Calculated properties

crystal  symmetry  functional  surface formation energy [J/m^2]
Ga7Al24AsN32 (100) surface  Cm  r2SCAN  1.89